We ran PBEsol on Ni2PdFe (R3m, rhombohedral) (-1% [0001] uniaxial strain) and found that its magnetic moment is 1.05 μB/atom.